Crystal; Space group; Method; Modulus of rigidity [GPa]; Modulus of elasticity [GPa]
monoclinic LaTlGe₂O₆; No. 15; r²SCAN; 30; 79